Crystal & Space group & Case & experiment & Functional & Result \\
\hline
WIr$_2$Al & Fm-3m & - & - & MACE-MPA-0 (machine-learned potential) & formation energy from the elements -0.16 eV per atom \\
TaNbN2 & P-6 & - & - & DFT (PBEsol) & V/N 11.2 Å3/atom \\
L12 Pt$_3$Mn & Pm-3m & ferromagnetic order & Pt3Mn (Cu3Au type, Pm-3m): ordered moment 3.64 μB (for Mn, ordered state) & revPBE & DOS within ~0.4 eV of E$_F$ 0.805 states/eV per atom; spin polarization P close to the Fermi level 27.71 %; largest atomic spin magnetic moment 3.864 μ_B \\
In$_3$BAs$_3$Bi & Amm2 & - & - & PET-OMat-S (machine-learned potential) & lowest zone-center optical phonon frequency (negative if imaginary) 17.89 1/cm \\